{"compound": "SrMg3Ag", "space_group": "P21/m", "method": "r²SCAN", "real part of the dielectric function at 633 nm": -15, "imaginary part of the dielectric function at 633 nm": 13}
{"compound": "Ge2IrRhSr2", "space_group": "Ibam", "method": "r²SCAN+rVV10", "absorption cross section per unit volume of a small sphere in water from 400 to 700 nm [μm²/μm³]": 21, "absorption cross section per unit volume of a small sphere in water from 700 to 1350 nm [μm²/μm³]": 9.0}
{"compound": "NiIn2", "space_group": "Fm-3m", "method": "r²SCAN", "elastic shear modulus [GPa]": 40.6, "Young's modulus E [GPa]": 106, "Poisson's ratio (μ)": 0.31, "ρ [g cm⁻³]": 8.18, "bulk modulus −V(∂P/∂V) [GPa]": 92.4, "universal anisotropy": 0.04}
{"compound": "GdAu", "space_group": "Cmcm", "method": "r²SCAN", "spectral extent of optical hyperbolicity [eV]": 0.00, "average imaginary part of the interband relative permittivity (800–2500 nm)": 43}
{"compound": "AlIrRh6", "space_group": "P4/mmm", "method": "r²SCAN", "DOS at EF [per eV per atom]": 0.76}
{"compound": "calcium sulfate (CaSO4)", "space_group": "I4_1/amd", "method": "r²SCAN", "Bader partial charge averaged over Ca sites [e]": 1.68, "Bader partial charge averaged over S sites [e]": 4.10, "Bader partial charge averaged over O sites [e]": -1.45}
{"compound": "LiAgGaBr5", "space_group": "C2/c", "method": "r²SCAN+rVV10", "Bader partial charge averaged over Li sites [e]": 0.91, "Bader partial charge averaged over Ag sites [e]": 0.53, "Bader partial charge averaged over Ga sites [e]": 1.40, "Bader partial charge averaged over Br sites [e]": -0.57}
{"compound": "barium orthoborate (Ba3(BO3)2)", "space_group": "C2/m", "method": "r²SCAN", "m*_DOS (electrons) [mₑ]": 0.68, "Nc at 300 K [per cm³]": 1.4e+19, "spacing of the two lowest CBs [eV]": 1.41, "hole mass [mₑ]": 2.5, "DOS effective mass m*_DOS (holes) [mₑ]": 3.1, "effective density of states in the valence band at 300 K [per cm³]": 1.3e+20}
{"compound": "BeTe2Zn", "space_group": "P3m1", "method": "r²SCAN+rVV10", "elastic shear modulus [GPa]": 31.5, "Young's modulus E [GPa]": 79.4, "Poisson's ratio (μ)": 0.26, "ρ [g cm⁻³]": 5.42, "bulk modulus −V(∂P/∂V) [GPa]": 55.4, "universal anisotropy": 0.26}
{"compound": "BPPd6", "space_group": "R-3", "method": "r²SCAN", "Pd 4d PDOS per atom integrated over occupied states": 9.2, "normalized first moment of the occupied Pd 4d projected density of states about EF [eV]": -3.15, "B 2p PDOS per atom integrated over occupied states": 2.3, "normalized first moment of the occupied B 2p projected density of states about EF [eV]": -4.86, "P 3p PDOS per atom integrated over occupied states": 3.4, "normalized first moment of the occupied P 3p projected density of states about EF [eV]": -5.33}
{"compound": "CaFeNa2O4", "space_group": "I-4", "method": "r²SCAN+U shifted to the HSE06 gap", "static refractive index n(0)": 1.89, "optical permittivity ε_opt": 3.59, "real part of the complex refractive index at 589 nm": 1.99, "long-wavelength birefringence": 0.261, "birefringence value (Δn) at λ = 589 nm": 0.324, "Abbe coefficient": 11}
{"compound": "CsGdW2O8", "space_group": "P-3m1", "method": "r²SCAN", "hole effective mass mh* in the (001) plane [mₑ]": 8.9, "effective mass of holes in the c direction [mₑ]": 5.3}